Simulation summary

Si(001)-(2×1) surface terminated with hydrogen except at the reaction site, band of the antisymmetric Ge-H stretch of GeH3 bonded to Ge (2 modes per cell) at the reacting site after the step GeH4(g) → GeH3* + H* (at the two atoms of one dimer (bare Si and bare Ge)), 2.4 nm² cell
functional: PBEsol
remark: not checked against measurements; the product may have lower forms; rough, from few k-points
infrared intensity (per cell, summed over both in-plane directions): 190 km/mol

one Al atom on free-standing monolayer InSe with one Se vacancy in the upper face, at the transition state for passing through
functional: r2SCAN+rVV10
height above the sheet's mid-plane: -1.74 Å
Bader charge of Al: 1.30 e
Hirshfeld moment of Al: 0.02 μB
net spin moment: 1 μB
shortest Al-Se distance: 2.38 Å
shortest Al-In distance: 2.73 Å

β-Si3N4, P_Si–P_Si, charge -1, spin 1/2, about C1 symmetry, nucleus: P with 4 N at 1.54 to 1.70 Å, part of the defect, 4.57 Å from the atom with the most spin
functional: HSE06
remark: this charge is never the stable one; the isotropic part lacks core polarization
isotropic ³¹P hyperfine coupling a: -0.23 MHz
axial ³¹P hyperfine coupling b (A∥ = a + 2b): 0.27 MHz

α-quartz GeO2 (P3121), Sn_Ge center
functional: HSE06
zero phonon line (electron capture at charge +1): 5.55 eV
relaxation energy (electron capture at charge +1): 1.58 eV
mean phonon energy (electron capture at charge +1): 50 meV
lower bound on the Huang Rhys factor (electron capture at charge +1): 31.5
classical barrier to nonradiative capture (electron capture at charge +1): 2.49 eV
emission peak if radiative (electron capture at charge +1): 3.97 eV

3C-SiC (F-43m), Mn on Si's site, charge +1, 2 unpaired electrons, no free-carrier scattering, 1e20 defects/cm³
functional: PBEsol (partly with r2SCAN force constants) + T-matrix and Boltzmann transport
remark: the same calculation in r2SCAN missed its lab check on dopants that give free carriers; the defect's scattering is probably a little low; leaves out scattering by the defect's spin or reorientation; may not be converged in the phonon mesh; from a small supercell, whose images affect the defect strongly
lattice thermal conductivity at 300 K (free paths limited by boundaries to 20 nm): 29.7 W/(m K)
lattice thermal conductivity at 300 K (free paths limited by boundaries to 100 nm): 66.6 W/(m K)
lattice thermal conductivity at 300 K (free paths limited by boundaries to 1000 nm): 127 W/(m K)

amorphous SiO2 with 4.1 OH per nm², band of the bend of OH bonded to Si (mixed with the rock of CH3 bonded to N; the highest in wavenumber of 3 such; one mode per cell) at the reacting site before the step O-H* + O-SiMe2(NMe2)* → (O)2SiMe2* + HNMe2 (earlier: SiMe2(NMe2)2 binds at O-H and loses NMe2 as HNMe2), 1.5 nm² cell
functional: r2SCAN+rVV10
remark: such values missed their lab check in r2SCAN+rVV10; one small patch, and a learned potential made the glass
harmonic wavenumber: 1143 cm-1

clean (0001) surface of ruthenium, reaction Ru(PhEt)(Et-chd) → Ru(PhEt)* + Et-chd* (Ru(PhEt)(Et-chd) = (1-ethyl-1,4-cyclohexadiene)(ethylbenzene)ruthenium) at a full inhibitor layer of ethanol (bound by EtOH → C2H5O* + ½ H2; 5.7 per nm²), 1.57 nm² cell
functional: r2SCAN+rVV10
remark: not checked against measurements; from a constrained structure, not a true saddle; the inhibitors move aside, over an unknown barrier
transition-state energy (relative to the separated reactants): 4.24 eV
activation barrier (from the adsorbed state): 5.00 eV
shift of the transition-state energy by the inhibitor (inhibited less uninhibited surface, each at its best site): 6.35 eV

gas-phase reaction [NbCl5]2 → 2 NbCl5
functional: a collision-limit estimate on CCSD(T)//PBE0-D3(BJ)
remark: not checked against measurements; at the collision or kT/h limit
log10 of an upper bound on the high-pressure rate constant in s⁻¹ (300 °C): 13.1